Task: estimate the DFT-r2SCAN result for La₄RhAg₃ (space group P4/mmm, no. 123).
Answer: colour CIELAB (L*) 76, colour CIELAB (a*) -7, colour CIELAB (b*) 3 and colour CIELAB (C*) 8